First-principles data

At the GAM level, VZn2CdGa3 [C2/m] shows an enthalpy of formation of -0.05 eV/atom.

At the optB88-vdW level, the (001) surface of RuPt2 [I4/mmm] (17.5 Å film) (remark: doubtful: it includes the strain energy of another functional's geometry) shows a surface formation energy of 1.93 J/m².

According to MVS, P substituting for S in RaSrS2 [R-3m] (1 in 14) has a M_tot per cell of 0.994 μB and a maximum spin magnetic moment on a single atom of 0.330 μB.

According to DFT (r2SCAN), As substituting for V in A15 V3Pd [Pm-3n] (1 in 24) has an a-axis lattice constant of 4.786 Å, an average of the 14 shortest interatomic distances from the doping site of 2.807 Å and a per-atom volume change ΔV/V0 of 0.320 %.